Calculations on Fe5Mn3TaHf3 in No. 156 with r2SCAN meta-GGA yield a rigidity modulus of 88 GPa and a Young modulus of 218 GPa.